DFT results

1. a free-standing (100) film of 6 cation layers cut from non-polar orthorhombic (Pbcn) HfO2, indexed on a 4.9 × 5.7 × 5.2 Å cell, in-plane lattice relaxed, with areas as cut, bare: r2SCAN+rVV10 (remark: not checked against measurements) lower principal in-plane strain from the bulk's lattice (positive if tensile) 1.22 %, higher principal in-plane strain from the bulk's lattice (positive if tensile) 2.83 %, energy gained by relaxing the in-plane lattice 19.5 meV per cation
2. a free-standing (111) film of 8 cation layers cut from monoclinic (P21/c) ZrO2, in-plane lattice relaxed, with areas as cut, bare: r2SCAN+rVV10 (remark: not checked against measurements) lower principal in-plane strain from the bulk's lattice (positive if tensile) -1.50 %, higher principal in-plane strain from the bulk's lattice (positive if tensile) 0.20 %, energy gained by relaxing the in-plane lattice 6.8 meV per cation
3. substrate-free Hf0.5Zr0.5O2 film 2 cation layers thick, cut parallel to the (110) plane of the tetragonal P42/nmc crystal, indexed on a 3.6 × 3.6 × 5.2 Å cell, Hf and Zr in alternate planes, in-plane lattice relaxed, with areas as cut, bare, held to its symmetry: r2SCAN+rVV10 (remark: not checked against measurements; the film left that phase as it relaxed, and what it became depends on the search) lower principal in-plane strain from the bulk's lattice (positive if tensile) -5.96 %, higher principal in-plane strain from the bulk's lattice (positive if tensile) -3.81 %, energy gained by relaxing the in-plane lattice 203.3 meV per cation